Calculated properties

perovskite CaTiO<sub>3</sub> with 4 Ca replaced by La and 4 Ti by Ga in a supercell of 8 formula units, single quasirandom supercell with P1 symmetry at zero stress, pseudocubic axes a, b, c from shortest to longest; GGA-PBEsol (remark: not checked against measurements); cell parameter a 3.851 angstrom; length of lattice vector b 3.852 angstrom; c lattice parameter 3.858 angstrom; unit-cell volume per formula unit (V/Z) 57.24 Å3
Si2ON2 (space group Cmc21), Se on O's site; G₀W₀@r2SCAN + r2SCAN relaxation energies (remark: the host's gap may be too narrow; the carriers probably lie mostly on the host's atoms; not converged with the cell's size; not checked against measurements); donor level (0/+1) above E<sub>v</sub> 1.12 eV
germanium (Ge), Ca<sub>i</sub> diffusion, path: the lowest for long-range travel, charge +2; GGA-PBEsol (remark: the same calculation in r2SCAN missed its lab check); pressure derivative of the migration barrier, dE_m/dP 5.9 Å3; strain derivative of the migration barrier for biaxial strain in the (001) plane (tensile positive) -29 meV/%; (∂E<sub>m</sub>/∂ε)_min over orientations, uniaxial stress along [110], tension positive -58 meV/%; upper limit over orientations of the slope of hopping barrier versus tensile strain, uniaxial loading along [110] 30 meV/%
gaseous RhO(OH)2⁻, singlet, anion of: dihydroxooxorhodium; ωB97M-V//ωB97X-D3(BJ) (remark: a ground state's spin is unsure); singlet-to-triplet electronic energy change 0.02 eV
I in place of one Si atom 1.4 Å below the Si-terminated NiSi2(111) surface; BEEF-vdW on rescaled rev-vdW-DF2 geometries (remark: the same calculation in rev-vdW-DF2 missed its lab check on pure metals; metastable, as the impurity lies over 1 eV lower away from the site); energy to replace one silicon atom with iodine, referred to gaseous HI less half a molecule of H<sub>2</sub> and to solid silicon 4.05 eV; segregation energy ΔE<sub>seg</sub> referenced to a like site 4.6 Å beneath the surface (negative values favour this site) 0.01 eV
reaction Al(CH<sub>3</sub>)<sub>2</sub>* + TaBr<sub>5</sub>* → Al(CH<sub>3</sub>)<sub>2</sub>Br* + TaBr<sub>4</sub>* on the Al-terminated Al<sub>3</sub>Ta(110) surface; RPBE//rev-vdW-DF2 (remark: a lower minimum lies just before the saddle); ΔE‡ from the separately adsorbed reactants 0.17 eV
monoclinic zirconium dioxide (space group P2<sub>1</sub>/c), Os replacing Zr, N↑ − N↓ equivalent to 1 μB at q = -1 and 0 μB at q = -2; DD-r2SCAN; double acceptor level (−2/−1) above E<sub>v</sub> 4.90 eV; double acceptor level (−2/−1) below E<sub>c</sub> 1.11 eV
amorphous InGaZnO_x (In/Ga/Zn molar ratio 1/1/4), O atom (neighbours Zn at 1.95 Å (which has 3 O), Zn at 1.98 Å (4 O), Zn at 1.99 Å (4 O), In at 2.24 Å (6 O); 3.02 Å from the defect) at an O vacancy (charge +1; the missing O was bonded to 1 In and 2 Zn; nearest metals Zn at 1.6 Å, Zn at 1.7 Å, Zn at 2.7 Å, In at 3.0 Å and In at 3.1 Å); HSE06 on r2SCAN geometries (remark: a learned potential made the glass; it may ionize in a larger cell; this form is never the stable one in HSE06); spin-up minus spin-down s-electron count in the atomic PAW sphere 0.009 electrons; p-electron spin moment of the atom within its PAW sphere 0.056 electrons